Calculated properties

compound; symmetry; functional; frequency of the lowest Γ-point optical mode (negative values denote imaginary frequencies) [1/cm]
RuCoCu2 intermetallic; P4/mmm, tetragonal; PET-OMat-S (machine-learned potential); 104.0
NiAl5 intermetallic; P4/mmm, tetragonal; MACE-MPA-0 (machine-learned potential); 72.01
Mg4Sc5Rh intermetallic; P4/mmm, tetragonal; PBEsol; 54.41
Nb8Ir intermetallic; Fmmm, orthorhombic; PET-OMAD-S (machine-learned potential); 104.6
tantalum tin selenide (TaSnSe4); C2/m, monoclinic; rVV10; -89.19
Sc2AgGa; P4/mmm; PET-OMAD-S (machine-learned potential); 106.9
scandium zirconium oxide (Sc2Zr2O7); C2/m, monoclinic; SevenNet-0 (machine-learned potential); 33.77
ScPtIn2 intermetallic; Cmcm, orthorhombic; PBEsol; 66.71
Li2BrI; Cm, monoclinic; PBEsol; 32.31
niobium molybdenum germanide (Nb2MoGe6); C222, orthorhombic; PET-OMat-S (machine-learned potential); 107.0
tantalum iron germanide (TaFeGe); P63mc, hexagonal; PET-OMat-S (machine-learned potential); 102.8
CaZrIr2 intermetallic; P4/mmm, tetragonal; PBEsol; 88.51
francium palladium hydride (Fr2PdH6); Fm-3m, cubic; PBEsol; 43.62
magnesium osmium oxide (MgOsO4); Cmmm, orthorhombic; SevenNet-0+D3(BJ) (machine-learned potential); 129.3
Sn2Ge3Se2Te3; R3m, rhombohedral; MACE-MPA-0 (machine-learned potential); 27.37
V2CGe; R3m; PBEsol; 146.8
VGe2O6; C2/c; CHGNet 0.3.0 (machine-learned potential); 46.99
Pb4SSeTe2; C2/m, monoclinic; PBEsol; 37.72
SrSn2Se3; Pmc21; PBEsol; 24.57
NiHf2GeSi; C2/m, monoclinic; PET-OMat-S (machine-learned potential); 84.29
Co2WSi2; I4/mmm; MACE-MPA-0 (machine-learned potential); 67.53
Zn3Cd2SSe4; C2, monoclinic; Stillinger-Weber (force field); 100.4
Mg5Rh6Cu; Immm; PBEsol; 60.04
SrAu2Ag2; I4/mmm; PBEsol; 66.61